- TiInAg2CuSe4 [P-42m]: HSE06 calculated band gap 2.05 eV
- Al3Ir [P6_3/mmc]: HISS+SOC density of states within about 0.4 eV of the Fermi energy 0.159 states/eV per atom